Relaxed structures from a DFT study of Sn on Si's site at the threading edge (a-type) dislocation in SiC (P63mc)

They can include metastable forms and reference structures, such as a clean host or a free molecule. Learned potentials proposed many of the starting structures, and made any amorphous part.

The defect in the perfect supercell (C240Si239Sn, charge -2), relaxed in r2SCAN:
480
Lattice="15.3883 -15.992 0 15.3883 15.992 0 0 0 10.0766" pbc="T T T"
Sn 15.388 -15.989 0.005
Si 12.299 -10.638 -0.001
Si 18.478 -10.638 -0.001
Si 6.179 0.003 -0.001
Si 24.597 0.003 -0.001
Si 4.629 2.676 -0.001
Si 12.299 10.643 -0.001
Si 18.478 10.643 -0.001
C 13.851 -13.323 1.889
C 16.93 -13.323 1.889
C 12.31 -10.653 1.887
C 15.39 -10.656 1.885
C 18.471 -10.653 1.887
C 7.697 -7.995 1.887
C 10.773 -7.991 1.887
C 13.851 -7.991 1.886
C 16.93 -7.991 1.886
C 20.008 -7.991 1.887
C 6.159 -5.331 1.886
C 9.236 -5.328 1.887
C 12.313 -5.327 1.887
C 15.39 -5.327 1.886
C 18.468 -5.327 1.887
C 21.545 -5.328 1.887
C 24.621 -5.331 1.886
C 4.622 -2.666 1.885
C 7.699 -2.664 1.886
C 10.776 -2.663 1.887
C 13.852 -2.663 1.887
C 16.929 -2.663 1.886
C 20.005 -2.663 1.887
C 23.082 -2.664 1.886
C 26.159 -2.666 1.885
C 3.082 0.001 1.89
C 6.165 0.001 1.887
C 9.239 0.001 1.887
C 12.315 0.001 1.887
C 15.39 0.002 1.887
C 18.466 0.001 1.887
C 21.541 0.001 1.887
C 24.616 0.001 1.887
C 27.699 0.001 1.889
C 4.622 2.669 1.888
C 7.699 2.667 1.887
C 10.775 2.666 1.887
C 13.852 2.666 1.887
C 16.929 2.666 1.887
C 20.006 2.666 1.887
C 23.082 2.667 1.887
C 26.159 2.669 1.887
C 6.159 5.334 1.887
C 9.235 5.331 1.887
C 12.312 5.33 1.887
C 15.39 5.33 1.887
C 18.468 5.33 1.887
C 21.546 5.331 1.887
C 24.622 5.334 1.887
C 7.696 7.997 1.887
C 10.772 7.994 1.887
C 13.851 7.994 1.887
C 16.93 7.994 1.887
C 20.009 7.994 1.887
C 12.308 10.656 1.887
C 15.39 10.658 1.887
C 18.472 10.656 1.887
C 13.85 13.326 1.889
C 16.931 13.326 1.889
C 0.002 0.001 2.094
Si 13.849 -11.542 2.516
Si 16.931 -11.542 2.516
Si 9.235 -8.882 2.518
Si 12.312 -8.878 2.519
Si 15.39 -8.879 2.517
Si 18.469 -8.878 2.519
Si 21.545 -8.882 2.518
Si 7.698 -6.218 2.518
Si 10.774 -6.216 2.518
Si 13.852 -6.215 2.518
Si 16.929 -6.215 2.517
Si 20.006 -6.216 2.518
Si 23.082 -6.218 2.518
Si 6.161 -3.555 2.517
Si 9.237 -3.553 2.518
Si 12.314 -3.552 2.518
Si 15.39 -3.552 2.518
Si 18.467 -3.552 2.518
Si 21.544 -3.553 2.518
Si 24.62 -3.555 2.517
Si 4.625 -0.889 2.517
Si 7.701 -0.888 2.519
Si 10.777 -0.888 2.518
Si 13.852 -0.887 2.518
Si 16.928 -0.887 2.518
Si 20.004 -0.887 2.518
Si 23.079 -0.888 2.518
Si 26.155 -0.889 2.516
Si 3.083 1.78 2.521
Si 6.16 1.778 2.518
Si 9.237 1.777 2.518
Si 12.314 1.777 2.518
Si 15.39 1.777 2.518
Si 18.467 1.777 2.518
Si 21.544 1.777 2.518
Si 24.62 1.778 2.518
Si 27.698 1.779 2.521
Si 4.62 4.446 2.518
Si 7.696 4.443 2.518
Si 10.774 4.442 2.518
Si 13.851 4.442 2.518
Si 16.929 4.442 2.518
Si 20.007 4.442 2.518
Si 23.084 4.443 2.518
Si 26.161 4.446 2.518
Si 9.233 7.106 2.518
Si 12.311 7.106 2.518
Si 15.39 7.106 2.518
Si 18.469 7.106 2.518
Si 21.547 7.106 2.518
Si 10.77 9.77 2.518
Si 13.85 9.77 2.518
Si 16.93 9.77 2.518
Si 20.01 9.77 2.518
Si 12.308 12.433 2.517
Si 15.39 12.435 2.521
Si 18.473 12.433 2.517
Si 15.39 -14.194 2.567
Si 1.558 -0.898 2.567
Si 29.222 -0.898 2.566
C 15.39 -14.198 4.449
C 13.85 -11.542 4.409
C 16.931 -11.542 4.409
C 9.236 -8.885 4.412
C 12.312 -8.88 4.412
C 15.39 -8.881 4.411
C 18.468 -8.88 4.412
C 21.544 -8.885 4.412
C 7.698 -6.221 4.412
C 10.774 -6.218 4.412
C 13.851 -6.218 4.412
C 16.929 -6.218 4.412
C 20.006 -6.218 4.412
C 23.082 -6.222 4.412
C 6.161 -3.557 4.412
C 9.237 -3.555 4.412
C 12.313 -3.554 4.412
C 15.39 -3.554 4.412
C 18.466 -3.554 4.412
C 21.543 -3.555 4.412
C 24.619 -3.557 4.411
C 1.556 -0.9 4.449
C 4.627 -0.893 4.409
C 7.701 -0.891 4.412
C 10.776 -0.89 4.412
C 13.852 -0.89 4.412
C 16.928 -0.89 4.412
C 20.004 -0.89 4.412
C 23.079 -0.891 4.412
C 26.153 -0.893 4.409
C 29.224 -0.9 4.449
C 3.08 1.776 4.415
C 6.159 1.775 4.413
C 9.236 1.775 4.412
C 12.313 1.775 4.412
C 15.39 1.775 4.412
C 18.467 1.775 4.412
C 21.544 1.775 4.412
C 24.621 1.775 4.413
C 27.7 1.776 4.415
C 4.619 4.442 4.413
C 7.695 4.44 4.412
C 10.773 4.44 4.412
C 13.851 4.44 4.412
C 16.929 4.44 4.412
C 20.007 4.44 4.412
C 23.085 4.44 4.412
C 26.161 4.442 4.413
C 9.232 7.104 4.412
C 12.311 7.104 4.412
C 15.39 7.104 4.412
C 18.469 7.104 4.412
C 21.547 7.104 4.412
C 10.769 9.767 4.412
C 13.85 9.769 4.413
C 16.93 9.769 4.413
C 20.011 9.767 4.412
C 12.305 12.43 4.409
C 15.39 12.435 4.415
C 18.475 12.43 4.409
Si 13.846 -13.314 5.042
Si 16.934 -13.314 5.042
Si 12.31 -10.656 5.036
Si 15.39 -10.656 5.036
Si 18.47 -10.656 5.036
Si 7.697 -7.998 5.037
Si 10.773 -7.994 5.037
Si 13.851 -7.994 5.037
Si 16.929 -7.994 5.037
Si 20.007 -7.994 5.037
Si 6.16 -5.333 5.037
Si 9.236 -5.33 5.037
Si 12.313 -5.329 5.037
Si 15.39 -5.329 5.037
Si 18.467 -5.329 5.037
Si 21.544 -5.331 5.037
Si 24.62 -5.333 5.037
Si 4.623 -2.67 5.036
Si 7.699 -2.668 5.037
Si 10.775 -2.667 5.037
Si 13.852 -2.666 5.037
Si 16.928 -2.666 5.037
Si 20.005 -2.667 5.037
Si 23.081 -2.668 5.037
Si 26.157 -2.67 5.036
Si 3.095 -0.003 5.042
Si 6.163 -0.002 5.036
Si 9.238 -0.001 5.037
Si 12.314 -0.001 5.037
Si 15.39 -0.001 5.037
Si 18.466 -0.001 5.037
Si 21.542 -0.001 5.037
Si 24.617 -0.002 5.036
Si 27.686 -0.003 5.042
Si 4.62 2.665 5.039
Si 7.697 2.663 5.037
Si 10.774 2.663 5.037
Si 13.852 2.663 5.037
Si 16.929 2.663 5.037
Si 20.006 2.663 5.037
Si 23.083 2.663 5.037
Si 26.16 2.665 5.038
Si 6.157 5.331 5.037
Si 9.234 5.329 5.037
Si 12.312 5.328 5.037
Si 15.39 5.328 5.037
Si 18.468 5.328 5.037
Si 21.546 5.329 5.037
Si 24.623 5.331 5.037
Si 7.695 7.994 5.037
Si 10.771 7.991 5.037
Si 13.85 7.992 5.037
Si 16.93 7.992 5.037
Si 20.009 7.991 5.037
Si 12.308 10.655 5.036
Si 15.39 10.657 5.038
Si 18.472 10.655 5.036
Si 13.841 13.312 5.042
Si 16.938 13.312 5.042
Si 0.001 -0.001 5.056
C 13.844 -13.308 6.918
C 16.938 -13.308 6.918
C 12.31 -10.653 6.923
C 15.391 -10.656 6.924
C 18.472 -10.653 6.924
C 7.697 -7.996 6.925
C 10.773 -7.991 6.924
C 13.852 -7.992 6.925
C 16.93 -7.992 6.925
C 20.008 -7.991 6.924
C 6.16 -5.332 6.925
C 9.236 -5.329 6.925
C 12.314 -5.329 6.925
C 15.391 -5.328 6.925
C 18.468 -5.329 6.925
C 21.545 -5.329 6.925
C 24.621 -5.333 6.925
C 4.623 -2.668 6.925
C 7.7 -2.666 6.925
C 10.776 -2.665 6.925
C 13.852 -2.664 6.925
C 16.929 -2.664 6.925
C 20.005 -2.665 6.925
C 23.082 -2.666 6.925
C 26.158 -2.668 6.924
C 3.1 -0.002 6.919
C 6.167 -0.001 6.924
C 9.24 -0.001 6.925
C 12.315 0 6.925
C 15.391 0 6.925
C 18.466 0 6.925
C 21.541 -0.001 6.924
C 24.615 -0.001 6.923
C 27.681 -0.002 6.918
C 4.623 2.668 6.928
C 7.699 2.665 6.925
C 10.776 2.665 6.925
C 13.852 2.664 6.925
C 16.929 2.664 6.925
C 20.006 2.665 6.925
C 23.082 2.665 6.925
C 26.158 2.668 6.928
C 6.159 5.333 6.925
C 9.235 5.329 6.925
C 12.313 5.328 6.925
C 15.391 5.328 6.925
C 18.469 5.329 6.925
C 21.546 5.329 6.925
C 24.622 5.333 6.925
C 7.696 7.996 6.925
C 10.772 7.992 6.925
C 13.851 7.992 6.925
C 16.93 7.992 6.925
C 20.01 7.992 6.925
C 12.308 10.653 6.923
C 15.391 10.655 6.928
C 18.474 10.653 6.924
C 13.84 13.31 6.918
C 16.941 13.31 6.919
C 0.002 0 6.959
Si 1.576 0.909 7.53
Si 29.204 0.909 7.53
Si 15.39 14.175 7.531
Si 12.304 -12.425 7.558
Si 15.39 -12.432 7.553
Si 18.476 -12.424 7.558
Si 10.77 -9.766 7.554
Si 13.85 -9.768 7.554
Si 16.93 -9.768 7.554
Si 20.01 -9.766 7.555
Si 9.234 -7.104 7.556
Si 12.312 -7.103 7.556
Si 15.39 -7.103 7.556
Si 18.468 -7.103 7.556
Si 21.546 -7.104 7.556
Si 4.621 -4.445 7.554
Si 7.698 -4.442 7.555
Si 10.774 -4.441 7.555
Si 13.852 -4.44 7.555
Si 16.929 -4.44 7.555
Si 20.006 -4.441 7.555
Si 23.083 -4.442 7.555
Si 26.159 -4.445 7.554
Si 3.083 -1.778 7.553
Si 6.162 -1.776 7.555
Si 9.238 -1.776 7.556
Si 12.314 -1.775 7.556
Si 15.39 -1.775 7.556
Si 18.467 -1.775 7.556
Si 21.543 -1.776 7.556
Si 24.619 -1.776 7.555
Si 27.697 -1.778 7.553
Si 4.633 0.89 7.557
Si 7.703 0.888 7.555
Si 10.777 0.888 7.555
Si 13.852 0.888 7.555
Si 16.928 0.888 7.555
Si 20.003 0.888 7.555
Si 23.077 0.888 7.555
Si 26.147 0.89 7.557
Si 6.162 3.557 7.557
Si 9.237 3.554 7.556
Si 12.313 3.553 7.556
Si 15.39 3.553 7.556
Si 18.467 3.553 7.556
Si 21.544 3.554 7.556
Si 24.619 3.557 7.557
Si 7.697 6.22 7.555
Si 10.773 6.216 7.555
Si 13.851 6.216 7.555
Si 16.929 6.216 7.555
Si 20.007 6.216 7.555
Si 23.083 6.22 7.555
Si 9.234 8.884 7.556
Si 12.309 8.878 7.556
Si 15.39 8.879 7.557
Si 18.471 8.879 7.556
Si 21.547 8.884 7.556
Si 13.845 11.536 7.557
Si 16.935 11.536 7.557
C 15.388 -12.434 9.45
C 10.762 -9.756 9.45
C 13.847 -9.764 9.45
C 16.929 -9.764 9.45
C 20.014 -9.756 9.45
C 4.619 -4.443 9.45
C 7.695 -4.438 9.45
C 23.081 -4.438 9.45
C 26.157 -4.443 9.45
C 3.078 -1.774 9.45
C 24.616 -1.774 9.45
C 27.698 -1.774 9.45
C 7.71 0.893 9.45
C 23.066 0.893 9.45
C 1.707 0.989 9.39
C 29.069 0.989 9.389
C 12.304 8.872 9.45
C 18.472 8.872 9.45
C 15.388 14.024 9.39
C 12.286 -12.4 9.453
C 18.49 -12.4 9.453
C 9.23 -7.1 9.45
C 12.31 -7.101 9.45
C 15.388 -7.101 9.45
C 18.467 -7.101 9.45
C 21.546 -7.1 9.45
C 10.772 -4.438 9.45
C 13.85 -4.437 9.45
C 16.927 -4.437 9.45
C 20.004 -4.438 9.45
C 6.16 -1.774 9.45
C 9.236 -1.774 9.45
C 12.312 -1.773 9.45
C 15.388 -1.773 9.45
C 18.464 -1.773 9.45
C 21.54 -1.774 9.45
C 4.659 0.896 9.453
C 10.778 0.892 9.45
C 13.851 0.891 9.45
C 16.925 0.891 9.45
C 19.998 0.892 9.45
C 26.117 0.896 9.453
C 6.165 3.562 9.451
C 9.237 3.556 9.45
C 12.312 3.555 9.45
C 15.388 3.555 9.45
C 18.464 3.555 9.45
C 21.539 3.556 9.45
C 24.611 3.562 9.451
C 7.697 6.224 9.45
C 10.771 6.217 9.45
C 13.849 6.217 9.45
C 16.927 6.217 9.45
C 20.005 6.217 9.45
C 23.079 6.225 9.45
C 9.232 8.886 9.45
C 15.388 8.876 9.451
C 21.544 8.886 9.45
C 13.831 11.514 9.453
C 16.945 11.515 9.453
Si 13.817 -13.283 10.071
Si 16.96 -13.283 10.072
Si 15.388 -10.653 10.073
Si 7.694 -7.992 10.075
Si 10.768 -7.985 10.075
Si 13.85 -7.988 10.074
Si 16.928 -7.988 10.074
Si 20.009 -7.985 10.075
Si 23.083 -7.992 10.075
Si 6.158 -5.33 10.074
Si 9.233 -5.326 10.075
Si 12.311 -5.326 10.075
Si 15.388 -5.325 10.075
Si 18.466 -5.326 10.075
Si 21.543 -5.326 10.075
Si 24.618 -5.33 10.075
Si 4.621 -2.665 10.073
Si 7.698 -2.663 10.074
Si 10.774 -2.662 10.075
Si 13.851 -2.661 10.075
Si 16.927 -2.661 10.075
Si 20.003 -2.662 10.075
Si 23.079 -2.663 10.074
Si 26.156 -2.665 10.073
Si 3.129 0.011 10.072
Si 9.242 0.002 10.075
Si 12.314 0.002 10.075
Si 15.388 0.002 10.075
Si 18.463 0.002 10.075
Si 21.534 0.002 10.075
Si 27.648 0.011 10.072
Si 7.701 2.669 10.075
Si 10.775 2.667 10.075
Si 13.851 2.667 10.075
Si 16.927 2.667 10.075
Si 20.002 2.668 10.075
Si 23.076 2.669 10.075
Si 26.148 2.676 10.075
Si 6.16 5.338 10.075
Si 9.234 5.331 10.075
Si 12.311 5.33 10.075
Si 15.388 5.33 10.075
Si 18.466 5.33 10.075
Si 21.543 5.331 10.075
Si 24.617 5.338 10.075
Si 10.768 7.991 10.075
Si 13.848 7.992 10.075
Si 16.929 7.992 10.075
Si 20.009 7.991 10.075
Si 15.388 10.649 10.075
Si 13.831 13.281 10.072
Si 16.946 13.281 10.071
